O vacancy with added F near the interface of SiO₂ on the (001) surface of Si (model 3), 5.6 Å deep in a-SiO₂, measured from interface 1 by HISS (remark: one site in one model; includes a wider rearrangement of the stack; not checked against measurements) → F binding energy at fixed charge state q = +1 (free-atom reference, positive = bound) 7.25 eV, fluorine binding energy referenced to the free atom for a Fermi level at the silicon valence band edge (positive when bound) 5.89 eV
an O vacancy with added F near the interface of amorphous Al2O3 on monolayer WSe2, 1.7 Å into the amorphous Al2O3 from interface 1 by HISS (remark: one site in one model; includes a wider rearrangement of the stack; not checked against measurements) → passivation energy relative to a free F atom (positive for binding), E_F at the conduction-band edge of monolayer WSe₂ 5.26 eV
a regular Sn-Al bond with added F near the interface of amorphous Al2O3 on SnO(001), 0.7 Å into the SnO from interface 1 by r2SCAN+rVV10 (remark: one site in one model; the passivant doesn't stay bonded at the defect; not checked against measurements) → F binding energy E_b (free-atom reference, E_F at the SnO VBM, positive = bound) 4.69 eV, BE w.r.t. free F atom (positive = bound, midgap E_F in SnO) 4.69 eV, fluorine binding energy referenced to the isolated atom in the n-type limit (Fermi energy at the CBM of SnO, positive if favorable) 4.69 eV
nitrogen dangling bond with two Ga neighbours and one Al neighbour plus an added F atom, near the interface of Si₃N₄ grown on the polar faces of Al₀.₂₅Ga₀.₇₅N, 1.0 Å inside Al₀.₂₅Ga₀.₇₅N from interface 2, Si₃N₄/Al₀.₂₅Ga₀.₇₅N on the (000-1) N face by r²SCAN (remark: one site in one model; a nearby site is lower; a lower state of another sort isn't counted; the site was built around H, so may be tight; a lower structure may be missing; the passivant doesn't stay bonded at the defect; the defect moves or rebonds away from this site; its depth differs with its charge; not checked against measurements) → F binding energy E_b (free-atom reference, E_F at the Al₀.₂₅Ga₀.₇₅N VBM, positive = bound) 2.90 eV